Pca2₁ HfO2 with La on 6.25% and V on 6.25% of the cation sites, fully relaxed, one Hf28La2V2O64 special quasirandom structure (SQS), single-domain, x_1 along the long axis and x_3 along P, with P referenced to fluorite | r2SCAN+rVV10 (remark: not checked against measurements; uncertain, as one strain is very soft; functionals disagree widely) | piezoelectric constant d33: -1.7 pm/V
AlN (P6_3mc, #186), Al knock-on, wurtzite, coordinated by 4 N, 192-atom supercell at 0 K, recoil direction about 3° from [10-10] and 59° from the direction to a bonded neighbor, impact parameter 0.5 Å with the N atom 3.6 Å ahead | r2SCAN molecular dynamics | greatest kinetic energy of any other atom (after a recoil of 97.2 eV): 33.0 eV | greatest kinetic energy of any other atom (after a recoil of 106 eV): 37.0 eV
lone Pt adatom at a step of Nb(110) whose edge runs along a close-packed row | DFT-PBEsol | distance to the nearest Nb atom (at the step's foot): 2.51 Å | Bader charge (at the step's foot): -1.14 e | magnitude of its Hirshfeld spin moment (at the step's foot): 0.00 μB
gaseous InMeEt, name: ethyl(methyl)indium | binary-encounter-Bethe (BEB) theory on G0W0 levels//ωB97X-D3(BJ) (remark: not checked against measurements) | total electron-impact ionization cross section at 50 eV: 14.1 Å² | total electron-impact ionization cross section at 70 eV: 14.6 Å² | total electron-impact ionization cross section at 100 eV: 14.1 Å² | total electron-impact ionization cross section at 200 eV: 11.2 Å² | total electron-impact ionization cross section at 500 eV: 6.63 Å² | total electron-impact ionization cross section at 1000 eV: 4.05 Å²
MgZn3Se4 (P-43m, #215), point defect Ag_{Zn}, ordered alloy | DD-RSH-CAM (remark: this method missed its lab check on levels) | emission width at 300 K (electron capture at charge 0): 0.28 eV
aqueous cleavage of the Si-H bond in SiH2(NH2)-H (cluster model of H-rich nitride or polysilazane) by HF2⁻, 3 extra explicit H2O, [etchant] = 1 M, associative pathway | LC-ωPBE-D3(BJ)/SMD//B3LYP-D4 (remark: this method missed its lab check; probably overstates the barrier, as another protonated group would leave first) | Gibbs energy barrier at 25 °C (largest rise from the reactants or any minimum reached first): 73.7 kJ/mol | log10 of the Eyring rate per bond in s⁻¹ (25 °C, 1 mol/L of etchant): -0.1
As dangling bond (one As, one Ga, one In back-bond) with Se replacing the As, near the Al2O3/As-terminated In0.5Ga0.5As(001) interface, In0.5Ga0.5As side of interface 2 with Al2O3 (lower In0.5Ga0.5As(001) face, As-terminated), distance 1.3 Å | HISS (remark: one site in one model; shallow levels aren't counted) | stable charge across the gap of In0.5Ga0.5As: 0.00 e
Hf0.5Zr0.5O2 in the antipolar Pbca phase with Mg substituting on 3.12% of cation sites and O-site vacancies on 1.56% (compensating) plus 1.56% (uncompensated) of O sites, unstressed, disorder represented by a single Zr16Hf15MgO62 quasirandom cell | r2SCAN+rVV10 (remark: not checked against measurements) | shortest edge of the pseudocubic cell: 5.012 Å | middle edge of the pseudocubic cell: 5.074 Å | longest edge of the pseudocubic cell: 5.228 Å
a-SiO2 functionalized with OH at 4.1 groups/nm², surface O atom (bonded to H and Si, and to Hf of the adsorbate; donating an H bond to O; 0.4 Å below the adsorbate-free surface's top heavy atom) beside intact adsorbed Hf(OiPr)4, surface coverage 0.34 nm⁻² | PBEsol ΔSCF on r2SCAN+rVV10 geometries (remark: its lab check passed, but had no case like this; one small patch, and a learned potential made the glass; the surface is metastable, as it has a lower form; at best metastable, as a reacted form is lower) | core-level O 1s binding energy (from the vacuum level of the adsorbate-free surface, calibrated to one measured line): 538.32 eV | core-level O 1s binding-energy shift (relative to the substrate's own line): 0.16 eV
aqueous-phase reaction between Si(NH2)3(OSiH3) and H2O2 forming Si(NH2)3(OOH) and SiH3(OH), 1 M undissociated species in pure water, implicit solvent only | DLPNO-CCSD(T)/CBS//B3LYP-D4 plus ωB97M-V/SMD solvation (remark: checked against only a few measurements) | Gibbs energy of reaction at 25 °C: 22.6 kJ/mol
NiSi2 (Fm-3m, #225), point defect Al_{Ni} | RPBE on r2SCAN geometries (remark: not checked against measurements) | solution energy (against bulk Al and bulk Ni): 2.60 eV
gas-phase reaction of copper N,N'-dimethylacetamidinate, Cu(Me-amd), with atomic chlorine to form Cu(CH3NC(CH3)NCH2) and HCl, Me-amd: N,N'-dimethylacetamidinate | PW6B95-D3(BJ)//ωB97X-D3(BJ) (remark: the same calculation in ωB97M-V missed its lab check on activation energies; the saddle lies below the separated products) | activation enthalpy at 298 K (from separated reactants, doublet path): -141.8 kJ/mol
GaN:Be,Hf (8.33 and 8.33 cat%, respectively), layered hexagonal structure with the layers fixed flat, unstressed, disorder represented by a single Ga40Be4Hf4N48 quasirandom cell | DFT (LDA) (remark: not checked against measurements) | lattice constant a: 3.274 Å | lattice constant c: 4.700 Å
Si(100)-(2×1), with one NH2 and one H on each dimer, and every NH2 on the same side of the row, C atom (in C4F6; bonded to F and 2 C, and to Si of the surface; one of 2 alike) of reacted hexafluorobutadiene (turned into C4H4F6N2 (with H4N2 from the slab, on Si)), coverage 0.85 per nm² | HSE06 ΔSCF on r2SCAN+rVV10 geometries (remark: not checked against measurements; other products may be lower) | core-level C 1s binding-energy shift (relative to C bonded to 2 C and F in gaseous C4F6): -3.14 eV
ZrO2 in the tetragonal P42/nmc structure with Y replacing 3.12% of the cations and H replacing 1.56% of the anions, unstressed, disorder represented by a single Zr31YO63H quasirandom cell | r2SCAN+rVV10 | volume per cation site: 33.67 Å³
AlH3(N(CH3)3) adsorbed on Ir(111) precovered with 1.9 hfac per nm², 1.61 nm² cell, hfac: hexafluoroacetylacetonate | RPBE//rev-vdW-DF2 (remark: a rough estimate, and no saddle) | energy to press the molecule through the layer, relative to the gas: 0.79 eV